DFT results

| formula | space group | functional | formation energy [eV/atom] |
|---|---|---|---|
| MnFeO₃ | Cc | r2SCAN+U | -1.83 |
| Na₂CaSe₂ | Pbcn | r²SCAN | -1.56 |